Calculated properties

hexagonal Ir2Si (No. 194)
functional: DFT (PBE)
formation energy from the elements: -0.31 eV/atom

monoclinic Pb2SSe (No. 11)
functional: DFT (PBE)
formation energy from the elements: -0.55 eV/atom

cadmium iodide, isolated sheet
functional: DFT (r2SCAN)
remark: doubtful: it includes the strain energy of another functional's geometry
formation energy from the elements: -0.87 eV/atom

HfNb3Al2C2 (P3m1)
functional: MACE-MPA-0 (machine-learned potential)
formation energy from the elements: -0.59 eV/atom

hexagonal AuRb5Se3 (No. 189)
functional: PET-MAD-S 1.6 (machine-learned potential)
formation energy from the elements: -0.99 eV/atom

In2NP (Cm)
functional: DFT (PBEsol)
formation energy from the elements: 0.03 eV/atom

monoclinic FeCrSi (No. 11)
functional: DFT (PBE)
formation energy from the elements: -0.27 eV/atom

tetragonal TiHfPb2O6 (No. 123), input space group Pmmm, No. 47
functional: MACE-MPA-0 (machine-learned potential)
formation energy from the elements: -2.56 eV/atom